Computed values

When the (100) surface plane of RuRh5 [C2/m] (film thickness 22.7 Å) is calculated with DFT (PBE), the workfunction is 4.95 eV. We ran DFT (PBEsol) on MoWO4 [Pc] and found that its calculated density is 8.698 g/cm3, its average nearest-neighbor distance is 1.971 Å, its unit-cell edge length a is 5.548 Å, its unit-cell edge length b is 4.874 Å, its c lattice constant is 5.634 Å and its β (conventional cell) is 120.5 degrees. When the (001) surface of ZrAs2 [Pnma] (18.0 Å film) is calculated with DFT (PBE) (remark: doubtful: it includes the strain energy of another functional's geometry), the γ_surf is 1.26 J m⁻². We ran PBE+D3 on a Te-for-As substitution (TeAs) in ordered AlP0.5As0.5 [R3m] (1 in every 7 substituted) (remark: doubtful: it includes the strain energy of another functional's geometry) and found that its ΔE_sub is 1.13 eV.